[PBEsol on HSE06 geometries] wurtzite GaN [#186], defect pair of cadmium incorporated on the gallium sublattice and a lithium interstitial, charge +1, spin 1/2, about Cs symmetry, nucleus: Ga with 4 N at 1.94 to 1.95 Å, 1.95 Å from the atom with the most spin: ⁶⁹Ga quadrupole coupling constant = 6.09 MHz, site spin magnetisation (Voronoi-cell integration) = 0.000 electrons
[PBEsol on HSE06 geometries] β-Ga₂O₃, defect pair of nitrogen incorporated on the oxygen sublattice and zinc incorporated on the gallium sublattice, charge +3, spin 1/2, on the Ga site with 4 O at a mean 1.84 Å and the O site with 3 Ga at a mean 1.91 Å, about Cs symmetry, nucleus: Ga with 4 O at 1.78 to 1.97 Å, 2.64 Å from the atom with the most spin, mean of 2 alike: ⁶⁹Ga quadrupole coupling constant = 43.5 MHz, site spin magnetisation (Voronoi-cell integration) = 0.015 electrons